[HSE06 on r²SCAN+rVV10 geometries] an α-In2Se3-type monolayer of AlGaSe2Te (Se-Al-Te-Ga-Se from the bottom), the polar form is the one with its fourfold metal below, in a form with sixfold metals and the middle anion centred (AbCaB), on the polar form's lattice (remark: not checked against measurements; the polar form is unstable): total-energy difference E − E(polar) = 10.67 meV per 5-atom cell
[DFT (r2SCAN)] single quintuple layer of Al2Se2Te in the α-In2Se3 type with Se-Al-Te-Al-Se atomic sheets from the bottom, in a form with sixfold metals and the middle anion centred (AbCaB), on its own relaxed lattice (remark: not checked against measurements): total-energy difference E − E(polar) = 88.34 meV per 5-atom cell
[DFT (PBEsol)] 1L-Al2O3 (α-In2Se3 type), in a form with sixfold metals and the middle anion off-centre, on its own relaxed lattice (remark: not checked against measurements): total-energy difference E − E(polar) = -113.15 meV per 5-atom cell
[DFT (PBEsol)] an α-In2Se3-type monolayer of Ga2Se2Te (Se-Ga-Te-Ga-Se from the bottom), in a form with sixfold metals and the middle anion off-centre, on its own relaxed lattice (remark: not checked against measurements; rough, as the gap is nearly or fully closed; the gap closes away from the polar form, so it's sensitive to the k-mesh; the polar form is unstable): total-energy difference E − E(polar) = -16.53 meV per 5-atom cell